DFT results

PBEsol ΔSCF on r²SCAN+rVV10 geometries predicts that a Si atom (bonded to 3 H and N, and to 2 Cu of the surface) of intact adsorbed SiH3(NMe2) on adsorbate-free Cu (111) facet (surface coverage 1.14 nm⁻²) (remark: not checked against measurements) has a core-level Si 2p3/2 binding-energy shift (relative to Si bonded to 3 H and N in gaseous SiH3(NMe2), after adding the adsorbate-free surface's work function) of -1.18 eV. r²SCAN+rVV10 with HSE06 band edges gives the point defect K_In in indium antimonide-I (remark: a further charge may be stable; this method missed its lab check) an only stable charge state of 0.00 e. DFT (r2SCAN) gives Mg_Al–Hᵢ in θ-aluminum oxide (charge 0, C1 symmetry, atom: the defect's H, with 1 O as neighbours) a highest single-atom vibrational wavenumber with all other atoms frozen of 3201 cm^-1, a ν̃_E (intermediate-stiffness axis, all other atoms fixed) of 1204 cm^-1 and an Einstein wavenumber along the softest principal axis (all other atoms fixed) of 696 cm^-1. DFT (r2SCAN) gives an O atom (bonded to 1 Ga and 3 Zn; 3.16 Å from the defect) at an O vacancy holding one H (charge +1; as H on metal; the missing O was bonded to 4 Zn; nearest metals Zn at 1.8 Å, Zn at 2.1 Å, Zn at 2.7 Å, Zn at 2.8 Å and Ga at 3.5 Å) in In-Ga-Zn oxide (amorphous, 1:3:6 metal atomic ratio) (remark: not checked against measurements; a learned potential made the glass; without the cell's charged background, about 0.2 eV higher per unit of positive charge; with the core hole its sign may differ) an O 1s binding energy shift in the initial-state approximation, relative to the O mean in the pristine film of 0.44 eV and a defect-induced initial-state shift in the O 1s binding energy of the same atom of 0.07 eV. DFT (r2SCAN) predicts that a Zn atom (bonded to 4 O; 3.82 Å from the defect) at an O vacancy (charge +2; the missing O was bonded to 2 In and 2 Zn; nearest metals Zn at 2.1 Å, In at 2.2 Å, In at 2.6 Å, Zn at 2.8 Å and Zn at 3.1 Å) in In-Ga-Zn oxide (amorphous, 5:1:6 metal atomic ratio) (remark: such values missed their lab check; a learned potential made the glass) has a C_Q(⁶⁷Zn) of -10.8 MHz and an asymmetry ηQ of the quadrupole coupling tensor of 0.36. DD-PBE0 gives interstitial H in amorphous In-W-O with an In/W atomic ratio of 14/1 (mean over samples, EF = E_CBM, vs. ½H₂) (remark: a learned potential made the glass; the activation energy is too high, to judge by measurements on In-Ga-Zn oxides) a ΔEf(min) + ΔEm(long-range) for charge state +1 of 0.12 eV. r²SCAN molecular dynamics gives one impact of a neutral 50 eV Ar atom on α-cristobalite SiO2(101) with 4.9 single silanols per nm², after adding 2.5 HF per nm² (incident along the normal, aimed at a point 0.1 Å from the highest Si atom, on a line that passes 0.65 Å from F 0.4 Å above the top and 0.10 Å from Si 1.1 Å below the top, slab at 0 K, depths below the host's highest atom, negative above it) (remark: one trajectory, not a mean) a projectile depth after 0.8 fs of -3.53 Å, a projectile depth after 5 fs of -2.88 Å, a projectile depth after 9.2 fs of -2.24 Å, a projectile depth after 13.4 fs of -1.62 Å, a projectile depth after 16.1 fs of -1.28 Å and a projectile depth after 19.2 fs of -0.98 Å. LDA + Landauer transport gives Co at the Σ9 (221)[1-10] symmetric tilt grain boundary in fcc Ir (substituting for Ir, 2.25 solute atoms per nm²) (remark: the same calculation in r2SCAN missed its lab check on pure metals' clean boundaries; the functionals differ widely on the added resistance; what a magnetic solute adds depends strongly on the functional; may not be converged) a solute-induced increase in specific grain boundary resistance of 0.057 fΩ m², an area-normalized resistance of 0.662 fΩ m², a mean probability of electron backscattering at the interface of 56.8 % and an area-normalized Landauer conductance of 0.8581 ×10¹⁵ S/m². DFT (r2SCAN) gives germanium diffusing by the vacancy mechanism in WC (tungsten carbide) [P-6m2, no. 187] (substituting for W, as a complex with a vacant W site) (remark: not checked against measurements) an impurity–vacancy binding energy (positive if attractive) of 0.88 eV. DFT (r2SCAN) gives PdSi [Pnma] (MnP-type structure, axes b < a < c, in tension along [001], other stresses relaxed) a small-strain Young's modulus of 138 GPa. PBEsol on HSE06 geometries gives Hf_Al–Zn_Al in wurtzite aluminum nitride (charge -1, spin 1/2, about Cs symmetry, nucleus: Zn with 4 N at 2.00 to 2.05 Å, part of the defect, 3.05 Å from the atom with the most spin) (remark: the isotropic part lacks core polarization) an isotropic hyperfine coupling constant of ⁶⁷Zn of -1.52 MHz and a Zn-67 anisotropic HFCC A_dip (A∥ = A_iso + 2A_dip) of 0.10 MHz. r²SCAN+rVV10 predicts that the etch step (*Si)2(*SiI)SiI + H2O(g) + H2O(g) → (*Si)2(*SiI)Si(OH) + HI(g) + H2O(g) (H2O replacing I, with a second H2O as the proton's relay) on Si(100)(2×1) with two I atoms per dimer (one on each Si) (1.18 nm² slab model) (remark: this method missed its lab check on barriers; a higher saddle may lie on the way; includes the strain of a crowded layer) has an E(TS) − E(adsorbed reactants) of 1.02 eV and a TS energy relative to isolated reactants of 0.39 eV.